Q: What does optB88-vdW give for GaBN2 (space group P-4m2)?
A: The hole effective mass (harmonic mean over directions) is 0.548 m₀, the Hill shear modulus is 171.2 GPa, the VRH Young's modulus is 415.3 GPa, the second-order elastic constant C11 is 495.8 GPa and the second-order elastic constant C12 is 51.30 GPa.